At the r2SCAN level, Li₂Ge₄Sb₅As in No. 8 shows a mean distance d_avg of the 4 nearest atoms from the Li site of 2.651 Å.
At the HSE06 level, AlInLi₂S₂Se₂ in No. 5 shows a mean distance d_avg of the 4 nearest atoms from the Li site of 2.502 Å.
At the PBEsol level, Li2GeS3 in Cc shows a mean distance d_avg of the 4 nearest atoms from the Li site of 2.423 Å.
According to r2SCAN, In₂Li₂TeSe₃ in No. 5 has a mean distance d_avg of the 4 nearest atoms from the Li site of 2.614 Å.